formula; symmetry; system; theory; remark; result
Au2GaTe3; Cc, No. 9; -; N12; -; ΔHf -0.13 eV/atom
TeP2O6F2; P-3, No. 147; +1% equibiaxial strain in (0001); HSE06+D3; -; "lattice constant a 5.265 angstrom; c 6.727 angstrom; ρ_calc 3.327 g/cm3; average nearest-neighbor distance ⟨dNN⟩ 1.574 angstrom; shortest O–neighbor distance in the first coordination shell 1.513 angstrom; largest O–ligand distance in the first coordination shell 1.513 angstrom"
CuSbTe2 (copper antimony ditelluride); Amm2, No. 38; -; mBEEF; -; ΔHf 0.02 eV/atom
SnSeTe; C2/m, No. 12; +1% equibiaxial strain in (100); LDA; -; mean atomic volume 27.1 A^3/atom
MoPSb; Cmc21, No. 36; -0.8% equibiaxial strain in (100); r²SCAN; -; "lattice constant a 3.292 angstrom; b 11.94 angstrom; c 5.421 angstrom; ρ_calc 7.749 g/cm3; average nearest-neighbor distance ⟨dNN⟩ 2.500 angstrom; shortest Sb–neighbor distance in the first coordination shell 2.508 angstrom"
Sn4AtI7; Cm, No. 8; -; LDA; -; mean atomic volume 38.6 A^3/atom
BaRuO3 (barium ruthenate); P63mc, No. 186; -3% equibiaxial strain in (10-10); PET-MAD-S 1.6 (machine-learned potential); -; "elastic strain energy 15.63 meV/atom; average in-plane stress (tensile positive) -5.308 GPa"
Y4PtNi3; I4/mmm, No. 139; -; SevenNet-l3i5 (machine-learned potential); without LO-TO splitting; top zone-centre optical mode 195 1/cm
NiPt3S4; Fmmm, No. 69; -; r²SCAN; -; mean atomic volume 17.9 A^3/atom
Sb2S7; P-1, No. 2; -2% equibiaxial strain in (001); rev-vdW-DF2; -; calculated electronic band gap 0.78 eV
Sr3GeO; Pnma; -; GGA-PBEsol; -; calculated smallest valence-to-conduction band gap at the same k-point 0.299 eV
TiMo5Ir2; P-4m2, No. 115; -; MACE-MPA-0 (machine-learned potential); -; "Hill shear modulus 66.50 GPa; polycrystalline Young's modulus (Hill) 182.4 GPa; elastic stiffness coefficient c11 386.7 GPa; elastic stiffness coefficient c12 145.7 GPa; elastic stiffness coefficient c13 189.2 GPa; elastic stiffness coefficient c33 314.3 GPa"